Computed values

At the PBEsol ΔSCF on r2SCAN geometries level, the (N(O) + Zr(Si)) complex in quartz (O₂Si) (P3₂21) (charge +1, atom: Zr with 6 O at 1.91 to 2.66 Å and 1 N at 2.06 Å, part of the defect) (remark: such values missed their lab check, which had only other elements) shows a core-level Zr 3d binding-energy shift (relative to Zr on Si's site at charge 0) of 1.08 eV.
At the r2SCAN+rVV10//rev-vdW-DF2 level, CH3CCH2 adsorbed on Si/Ti-terminated Ti5Si3(0001) (remark: the same calculation in rev-vdW-DF2 missed its lab check; run without spin, with rev-vdW-DF2's change with spin added; the program warned about an electronic state; some starts fell apart, so it may be short-lived) shows a formation energy (against CH4(g) and H2(g)) of 1.32 eV.
According to HSE06-D3(BJ)//r2SCAN+rVV10, the ligand transfer F* + SiF2Cl2 → Cl* + SiF3Cl, which hands Cl to a top Hf atom (originally bonded to 5 F and 3 O) on fluorinated monoclinic HfO2(-111), with 18.3 F per nm² (1.31 nm² cell) (remark: not checked against measurements; other bonds change too; the product has a lower form; the starting site has a lower form; the surface is metastable, as it has a lower form) has a reaction energy (from the separated reactants to the separated products) of 0.62 eV and a desorption energy of the gaseous product of 0.78 eV.
At the rev-vdW-DF2 level, MoO₂I₂* → MoOI₂* + O* on Mo(110) precovered with 10.7 H/nm² (slab cell with a surface area of 1.12 nm²) shows a Mo-O distance in the transition state (breaking bond) of 2.59 Å, a magnitude of the transition state's imaginary frequency (rigid slab) of 40 cm-1, a net Bader charge on the adsorbate in the transition state of -2.04 e and a zero-point correction to the forward barrier of -0.02 eV.
At the RPBE-D3//r2SCAN+rVV10 level, Si(OEt)4 adsorbed on hydroxylated wurtzite ZnO(0001), with 5.6 bridging OH per nm² (molecularly adsorbed at 0.92 per nm²) (remark: not checked against measurements; the slab has an unscreened polarization field; a bond of the surface opens) shows an adsorption energy (negative if bound) of -2.02 eV.
At the LAK ΔSCF on r2SCAN geometries level, a Zn atom (neighbours O at 1.96, 1.96, 1.96 and 2.03 Å; nearest metal In at 3.07 Å; 2.4 Å from the defect) at interstitial H (charge +1; as a hydroxyl; nearest metals Zn at 2.4 Å, In at 2.6 Å, In at 2.7 Å, In at 2.8 Å and Zn at 2.8 Å) in a-InZnO (In:Zn = 5:1) (remark: not checked against measurements; a learned potential made the glass; without the cell's charged background, about 0.2 eV higher per unit of positive charge) shows a core-level Zn 2p binding-energy shift (relative to its element's mean in the defect-free film) of 0.29 eV.
At the r²SCAN level, the Σ5 (310)[001] symmetric tilt coincidence-site-lattice boundary in CsCl-type RhAl with Zn occupying the Al site (substitutional at the most open Al site, one solute per 0.84 nm²) (remark: not checked against measurements) shows a segregation energy from a substitutional site in bulk RhAl (negative if bound) of 0.10 eV.
At the r2SCAN with half a core hole level, an O atom (neighbours Ga at 1.89 Å (which has 4 O), Ga at 1.92 Å (4 O), Zn at 2.07 Å (4 O), Zn at 2.25 Å (4 O)) in amorphous Ga-Zn oxide (Ga:Zn = 1:2) (defect-free, quenched sample 2, 1 eV broadening, energy scale calibrated to ZnO's measured peak) (remark: such values missed their lab check; a learned potential made the glass) shows an onset of the O K-edge absorption (where the cross-section reaches 0.25 Mb) of 532.82 eV, a centroid of the O K-edge absorption (over 528 to 548 eV) of 538.93 eV, a peak energy of the O K-edge absorption (1st of 2 peaks) of 535.2 eV and a peak energy of the O K-edge absorption (2nd of 2 peaks) of 545.3 eV.
At the level of a mean-field microkinetic model on r2SCAN+rVV10//rev-vdW-DF2 (worse than guessing on published processes), thermal atomic layer deposition of Al₃Ti from TiBr₄ followed by AlH(CH₃)₂ on the Al-terminated Al₃Ti(110) surface (doses: 10 Pa for 2 s then 100 Pa for 10 s, with 5 s purges) (remark: this model missed its lab check; saturation is unsure, as dense layers rebuild the surface; the cycles deposit an excess of the co-reactant's metal, with solid C favoured; the amount may depend on the film's assumed reach; the co-reactant alone keeps depositing its own metal) shows a net Ti growth per cycle (300 °C) of 0.018 atoms/nm².
At the rev-vdW-DF2 level, an ordered monolayer of the phosphonic acid C18H39O3P (R-PO(OH)2 → RPO3H* + H*, R = octadecyl, H* on a surface anion) on unpassivated (110) face of rutile-structured TiO₂ (molecular coverage 2.61 nm⁻², 1 per periodic cell) (remark: this kind of calculation missed its lab check; sensitive to the slab's thickness; such tilts were far too large) shows a tilt of the tails from the surface normal of 62 degrees.
According to RPBE on rescaled r2SCAN geometries, a free-standing 1.88 nm thick (101) film of Os2Al3 (I4/mmm) (31 atomic layers, both faces Al-terminated and cut 0.59 Å above the next Al layer) (remark: functionals differ widely on its moments) has a density of states at the Fermi level of 0.459 states/(eV atom).
At the r²SCAN level, a single Cl atom inserted into amorphous Ti₄₂C₁₇N₄₁ (in one cell, at the highest saddle of the easiest endless path, with nearby atoms Ti 2.21, Ti 2.30, Ti 2.33, C 2.36 Å away, without zero-point energy) (remark: not checked against measurements; a site's energy may be too low, if the glass itself settled; a most stable site has a host atom moved to another place, and a lower one may have been missed; an unconverged hop may be higher; for H in metallic glasses such barriers are mostly above the measured ones; a learned potential made the glass) shows an activation energy of diffusion of 4.35 eV.
According to r2SCAN+rVV10, a surface O atom (bonded to 3 In, and to C of the adsorbate; 0.2 Å above the adsorbate-free surface's top heavy atom) beside intact adsorbed hexafluoroacetylacetone (enol) on clean bixbyite In₂O₃(111) surface (adsorption density 0.56 nm⁻²) has a shortest bond length O-In of 2.30 Å, a longest bond length O-In of 2.45 Å and a bond length O-C (to the adsorbate) of 1.41 Å.
At the r2SCAN+rVV10 level, a wurtzite AlN(0001) capacitor with short-circuited Al(111) electrodes (8 cation planes thick, fcc Al strained to fit the film, abrupt single-domain model, polarized from bottom to top, with one N vacancy in the layer of cation plane 6 from the bottom, one per 58 Å², neutral cell) (remark: not checked against measurements; an electrode reconstructed) shows a distance from the emptied site to the nearest Al (after relaxation) of 1.93 Å.
At the r2SCAN on HSE06 geometries level, the (Hf(Al) + Zr(Al)) complex in α-Al₂O₃ (R-3c) (charge +1, spin 1/2, about C3 symmetry, nucleus: O with 3 Al at 1.84 to 1.99 Å and 1 Zr at 2.02 Å, 2.02 Å from the atom with the most spin, mean of 3 alike) (remark: the sign means little, as η is near 1) shows a quadrupole coupling eQVzz/h of ¹⁷O of 2.49 MHz.
According to r2SCAN on HSE06 geometries, Sc(Y) in cubic O₃Y₂ (Ia-3) (charge +1, spin 1/2, on the Y site with 6 O at a mean 2.28 Å, about C1 symmetry, nucleus: O with 4 Y at 2.23 to 2.35 Å, 2.98 Å from the atom with the most spin) has a quadrupole coupling eQVzz/h of ¹⁷O of -1.00 MHz and a net spin on the atom (in its Voronoi cell) of 0.041 electrons.
According to HISS, interstitial O near the interface of amorphous HfO2 on amorphous InGa3Zn2O8 (0.0 Å into the amorphous HfO2 from interface 2, bonded to 2 O at charge +2, bonded to 2 Hf + 1 In + 1 Zn at charge -2) (remark: one site in one model; a metastable level in HSE06; includes a wider rearrangement of the stack; the defect moves or rebonds away from this site; not converged with the cell's size; the same calculation in HSE06 missed its lab check) has a transition level above valence band of amorphous InGa3Zn2O8 (0/-1) of 2.53 eV and a transition level above valence band of amorphous InGa3Zn2O8 (-1/-2) of 2.07 eV.
According to r²SCAN, Be on In's site next to Se on P's site in zinc-blende InP (F-43m) (charge 0, C3v symmetry, local vibrational mode: the 4th highest of 4, 2-fold degenerate, in a phonon gap) has a share of the mode's kinetic energy (on a P 2.23 Å from the defect's Be, the highest in share of 3 such) of 0.23, a share of the mode's kinetic energy (on a P 2.23 Å from the defect's Be, the 2nd highest in share of 3 such) of 0.21, a share of the mode's kinetic energy (on a P 2.23 Å from the defect's Be, the 3rd highest in share of 3 such) of 0.17 and a share of the mode's kinetic energy (on the defect's Be) of 0.13.
At the PBEsol on rescaled r2SCAN geometries level, a free-standing (0001) slab, 5.1 nm thick, of Ti (P6₃/mmc) (thickness of 22 atomic planes) (remark: this method missed its lab check on elements' work functions) shows a work function of 4.52 eV.
At the r2SCAN+rVV10 level, the band of the Si-C stretch of CH3 bonded to Si (one mode per cell) at the reacting site before the step Cl* + SiMe3* → SiMe3Cl (earlier: SiMe3Cl dissociates at its bond to Cl) on bare Ru(0001) (1.0 nm² cell) (remark: such values missed their lab check in r2SCAN+rVV10) shows a harmonic wavenumber of 666 cm-1.
According to ωB97M-V//r2SCAN+rVV10, the reaction Zr* + 4 F* + 2 Ga(NMe2)3(g) → Zr vacancy + ZrF2(NMe2)2(g) + 2 GaF(NMe2)2(g) at a top Zr atom (originally bonded to 6 F) on β-ZrF₄ (-111) surface (1.80 nm² slab cell) (remark: r2SCAN+rVV10 missed its lab check on which materials etch) has an overall reaction energy per atom removed of 3.69 eV.
According to r2SCAN on r2SCAN+rVV10 geometries, a surface Ta atom (bonded to H and 10 Ta, and to C of the adsorbate; 0.1 Å above the adsorbate-free surface's top heavy atom; one of 2 alike) beside reacted ZnEt2 (split into C2H5Zn (on Ta) and C2H5 (on Ta)) on clean Ta(110) (adsorption density 0.81 nm⁻²) (remark: other products may be lower) has a Bader charge of Ta (ground state) of 0.10 e and a Bader charge of Ta (with the core hole, counting its charge) of -0.60 e.
According to RPBE//rev-vdW-DF2, Al(C2H5)3 adsorbed on Al-terminated Al3Ta(110) precovered with 5.0 I per nm² (1.4 nm² cell) (remark: the same calculation in rev-vdW-DF2 missed its lab check on clean surfaces; an adsorbed state may be short-lived; it may split as it lands; it binds differently on the clean surface) has a change in adsorption energy from the clean surface (positive if weaker) of 0.34 eV.
At the G0W0@ωB97X-D3(BJ)//ωB97X-D3(BJ) level, gaseous AlMe(NH3) (name: ammine(methyl)aluminium) shows a binding energy of occupied level 1 (counted from the highest, with levels of like energy grouped) of 6.6 eV.